DFT results

When Ta₂W₃N₅ in P6̄m2 (in the V₂W₃N₅ lattice) is calculated with rSCAN, the calculated band gap is 0.00 eV.
When silver tantalate (AgTaO₃) in P4/mbm is calculated with RPBE, the calculated band gap is 1.80 eV.
We ran HSE06@PBE on hexagonal lanthanum oxysulphide (uniaxial [0001] strain of +1.2%) and found that its calculated band gap is 4.39 eV.
We ran PBEsol on Pb6PAs3 in R-3m (+1.5% biaxial strain in the (0001) plane, other dimensions held) and found that its calculated band gap is 0.00 eV.
When LiCaAlP₂ in Pmmm ((001) plane strained biaxially by -2.25%, remaining dimensions unchanged) is calculated with PBEsol+D3, the calculated band gap is 0.00 eV.
When GaNbC₂ in P6₃mc (biaxially strained by -1.5% in the (112̄0) plane) is calculated with PBE, the calculated band gap is 0.18 eV.
We ran LDA on GeSi₆C in Pm (biaxially strained by +1% in the (010) plane) and found that its calculated band gap is 0.00 eV.
When Al2PAs in R3m is calculated with HSE06@PBE, the calculated band gap is 2.04 eV.
We ran HSE06@PBE on CdZn₂Te₃ in P3m1 and found that its calculated band gap is 1.47 eV.
We ran PBE on Y₄Sc₃InN₈ in P2/m (uniaxial [001] strain of -2%) and found that its calculated band gap is 0.33 eV.
We ran HSE06@PBE on SnSi₅C₆ in C2 (under 15 GPa) and found that its calculated band gap is 2.28 eV.
We ran PBEsol on SnGeSi₆ in P4̄2m (remark: doubtful: the gap is so narrow that the bands may be crossed or inverted) and found that its calculated band gap is 0.05 eV.